{"formula": "Ga2O3", "sg": "C2/m", "case": "β-gallia-type structure, axes b < c < a, β = 104°, in tension along [10-1], other stresses relaxed", "xc": "r2SCAN", "remark": "this method missed its lab check; in r2SCAN an instability sets in before the peak", "ideal strength in tension (first peak of the true stress vs. strain curve) [GPa]": 15.5, "ratio of theoretical strength to Young's modulus (σth/E)": 0.074}
{"formula": "interstitial nitrogen impurity at the Σ9 (114)[1-10] symmetric tilt grain boundary in body-centred cubic molybdenum", "case": "one N atom per 0.21 nm² of boundary, pulled along its normal at 0 K with the lateral lattice held, 36-site bicrystal 4.5 Å across at its narrowest with boundaries 14 Å apart", "xc": "r2SCAN", "remark": "not checked against measurements; usually a few % past an instability", "theoretical strength σth (maximum normal stress in tension) [GPa]": 31.6}